First-principles data

AgCd2AlSe4 (space group I-42m) / DFT-PBEsol (remark: without LO-TO splitting) / highest optical phonon frequency at Γ: 342 1/cm
Sc3In2N5 (space group Immm) / r²SCAN+SOC / mean atomic volume: 12 Å³/atom